DFT results

Within DD-r2SCAN, a complex of Si substituting for Hf and La substituting for Zr (SiHf–LaZr) in hafnium zirconium oxide HfZrO4 (#7) (ordered phase of the alloy, minimum-energy defect configuration at each q) (remark: not checked against measurements) is found to have a lowest diagonal component of the elastic dipole tensor in its principal axes, for charge state -1 and a Fermi level at the valence band edge (positive if it swells the crystal) of 16.8 eV, an elastic dipole P_mid (intermediate eigenvalue, positive for outward expansion of the crystal), charge -1, E_F = VBM of 21.6 eV and a P_max(q = -1, E_F = E_VBM), largest eigenvalue of the elastic dipole tensor (positive = expansion) of 27.0 eV.
Within DFT-r2SCAN, a complex of W substituting for Hf and Ca substituting for Hf (WHf–CaHf) in monoclinic HfO2 (#14) (ground-state structure at each charge state q) (remark: the supercell may bias an open shell's anisotropy; not checked against measurements) is found to have a lowest diagonal component of the elastic dipole tensor in its principal axes, for charge state -1 and a Fermi level at the valence band edge (positive if it swells the crystal) of 1.2 eV, an elastic dipole P_mid (intermediate eigenvalue, positive for outward expansion of the crystal), charge -1, E_F = VBM of 2.8 eV and a P_max(q = -1, E_F = E_VBM), largest eigenvalue of the elastic dipole tensor (positive = expansion) of 7.8 eV.